First-principles data

Task: estimate the PET-MAD-S 1.6 (machine-learned potential) result for Cs3RbAu2AsP [Pm, monoclinic].
Answer: mean atomic volume 35.2 Å³ per atom

Task: estimate the PBEsol result for Rb3MoO3F3 [R3, rhombohedral].
Answer: mean atomic volume 18.8 Å³ per atom

Task: estimate the r2SCAN+SOC result for Y3PdAg2 [P-3m1, trigonal].
Answer: mean atomic volume 22.9 Å³ per atom

Task: estimate the LDA result for In4TeSeS2 [Cm, monoclinic].
Answer: mean atomic volume 28.1 Å³ per atom

Task: estimate the HSE06 result for Pb4ZnS3Se2 [I4mm, tetragonal].
Answer: mean atomic volume 26.5 Å³ per atom

Task: estimate the OFR2 result for Cs2TaOI4Br [I4mm, tetragonal].
Answer: mean atomic volume 38.8 Å³ per atom

Task: estimate the MACE-MPA-0 (machine-learned potential) result for AgAlSiO4 [I-4, tetragonal].
Answer: mean atomic volume 14.2 Å³ per atom

Task: estimate the PBEsol result for OsGa3 [P4_2/mnm, tetragonal] ((001) biaxial strain, ε = +1.2%).
Answer: mean atomic volume 17.8 Å³ per atom

Task: estimate the MACE-MPA-0 (machine-learned potential) result for SrTiSb [I4/mmm].
Answer: mean atomic volume 27.6 Å³ per atom

Task: estimate the r2SCAN result for ScNi3B2 [P6/mmm].
Answer: mean atomic volume 10.3 Å³ per atom

Q: What does rVV10 give for SnSSe [P2_1/m, monoclinic]?
A: The mean atomic volume is 25.4 Å³ per atom.

Task: estimate the r2SCAN+rVV10+SOC result for tantalum tetrafluoride [I4/mmm, tetragonal] ((001) biaxial strain, ε = -2%).
Answer: mean atomic volume 12.2 Å³ per atom

Q: What does PBEsol give for Ga2Al2In3P7 [Imm2, orthorhombic]?
A: The mean atomic volume is 22.3 Å³ per atom.

Task: estimate the HSEsol+SOC result for Ag2Au [I4/mmm, tetragonal] ((001) biaxial strain, ε = +3%).
Answer: mean atomic volume 17.0 Å³ per atom

Task: estimate the r2SCAN result for Mg2BiN [R-3m, rhombohedral].
Answer: mean atomic volume 17.6 Å³ per atom

Q: What does r2SCAN give for LuSbTe [I4/mmm]?
A: The mean atomic volume is 27.4 Å³ per atom.